Computed values

With PBEsol, we obtain for NaHS in C2 an atomic volume of 21.8 A^3/atom. When unstrained Co (P63/mmc) is measured, the band gap is 0 eV (a metal, no gap). With HSE06, we obtain for hcp Co in P63/mmc (+4.5% shear strain between [1-100] and [0001]) (remark: doubtful: it relaxed to a cell whose proportions differ from the given one's by over 8%) a calculated bandgap of 0.00 eV.